Computed values

Crystal  Symmetry  System  Functional  Remark  Result  experimental value
SnGeSe4  C2/m  -  DFT-LDA  doubtful: it includes the strain energy of another functional's geometry  E_f -0.22 eV per atom  -
C40 TaSi2  P6422  (0001) surface, 4.4 Å film  r2SCAN meta-GGA  -  average DOS within approximately ±0.2 eV of the Fermi level 0.542 states/eV per atom  -
3R-CaSi2  R-3m  Ge_Si center, -1.2% biaxial strain in the (0001) plane, 1/32 doping  DFT (PBEsol)  -  substitution energy -0.10 eV  -
Ba4Ge2Se4TeS3  Pm  -  HSE06@PBE  -  calculated band gap E_g 2.36 eV  -
TiAsTe(100)  Immm  5.3 Å slab  DFT-LDA  doubtful: it includes the strain energy of another functional's geometry  surface energy per unit area 1.14 J/m2  -
Cu2Sb  P4/nmm  Fe substituting for Cu (12-fold site), 1 in 16  DFT (PBEsol)  -  substitution energy 0.27 eV  -
Zn3S2Se  P21  As substituting for S (site 1 of 2), 1 in 8  DFT (PBEsol)  -  substitution energy 2.26 eV  -
MgZnSe2  P3m1  Cd_Zn center, substituted fraction x = 1/9  DFT (PBEsol)  -  lattice parameter a 4.107 angstrom; lattice constant c 6.727 angstrom; ⟨d⟩ from the doped site to its 4 NNs 2.638 angstrom; relative change in volume per atom 1.305 %  -
NaMo3Se3(0001)  P6_3/m  4.5 Å slab  DFT (PBE)  doubtful: the gap is so narrow that the bands may be crossed or inverted  calculated minimum direct band gap 0.035 eV  -
In4SnGeSi2O14  Cm  -  SevenNet-l3i5 (machine-learned potential)  -  polycrystalline shear wave velocity 2.931 km/s; θ_D from elastic constants 412.2 K  -
BeBr2  Ibam  Se substituting for Br, 1 in 20  PBE+D3(BJ)  -  total magnetization of the cell 1 μ_B; largest single-site spin moment (m_max) 0.348 μ_B  -
beta-Si3N4(0001)  -  7.3 Å slab  DFT (PBE)  -  surface energy per unit area 2.68 J/m2  Si3N4 (phase not stated): mean surface energy = 1.8 J/m² (clean powder)
Si  I4_1/amd  neutral Si_i center, (001) biaxial strain ε = +1%, 32-atom cell, relative to the pure elements  MACE-MPA-0 (machine-learned potential)  -  E_form 2.87 eV  -
ZnSiN2  P3m1  C_N center (next to 1 Si), +3.6% biaxial strain in the (0001) plane (indexed on the ordered cell), 1 in 18  vdW-DF-C09  doubtful: the moment doesn't fit the electron count, so bands are partly filled on this k-mesh  total magnetization of the cell 0.778 μ_B; largest single-site spin moment (m_max) 0.284 μ_B  -
ScAlAs2  R-3m  -  rSCAN  -  average DOS within approximately ±0.4 eV of the Fermi level 0.150 states/eV per atom  -
CoGe2  P-3m1  -  DFT (PBE)  -  average DOS within approximately ±0.2 eV of the Fermi level 0.701 states/eV per atom; spin polarisation of the electronic states near the Fermi level -15.40 %; largest single-site spin moment (m_max) 0.319 μ_B  -
Ca2OsH6(111)  Fm-3m  16.5 Å slab  DFT (PBEsol)  -  slab thickness d between the centres of the outermost atoms 14.46 angstrom; shortest interatomic distance 1.715 angstrom  -
GeSe  -  2D sheet  DFT (PBE)  -  ionization potential 4.21 eV  -
SnGeSiN4  P21/m  Sb substituting for Sn, 1 in 4  PET-OMat-S (machine-learned potential)  -  substitution energy 1.56 eV  -
fluorite-type Al2Cu(110)  Fm-3m  4.0 Å slab  PBEsol+D3(BJ)  doubtful: it includes the strain energy of another functional's geometry  surface energy per unit area 1.81 J/m2  -
GaAl2BN4  Pm  -  r2SCAN+rVV10  -  lattice parameter a 3.111 angstrom; lattice constant b 2.940 angstrom; lattice constant c 8.837 angstrom  -
Mo2S3Se  P3m1  neutral V_S center (site 2 of 3), 24-atom cell, μ_i = μ_i(pure element)  SCAN  doubtful: it includes the strain energy of another functional's geometry  E_form 3.10 eV  -
α-YAl3  -  neutral V_Y center, 24-site supercell  LAK  -  average DOS within approximately ±0.4 eV of the Fermi level 0.375 states/eV per atom  -
BaSrBi  Imm2  (100) surface, 5.1 Å film  DFT (PBEsol)  -  E_vac − E_CBM 2.00 eV  -